First-principles data

| compound | system | functional | remark | shift on doping of the fourth-lowest level into which the valence band edge splits [eV] | spectral weight of the fourth-lowest level into which the valence band edge splits [%] |
|---|---|---|---|---|---|
| hydrogen-doped cubic SrTiO3 (space group Pm-3m), 4.17% O-site substitution, 2.1×10²¹ cm⁻³ | periodic charge-neutral doping, pristine r2SCAN lattice constants, SOC not included | LAK on r2SCAN geometries | not checked against measurements | -0.010 | 33 |
| Zn2SnO4 (P4122), with 12.5% of Zn replaced by Sb (3.1 × 10^21 cm^-3) | uncharged dopants in a regular array, each next to 4 oxygen atoms, r2SCAN lattice as before doping, point symmetry 2 at the dopant, SOC ignored | LAK on r2SCAN geometries | not checked against measurements; its carriers are neither clearly free nor bound | 0.031 | 43 |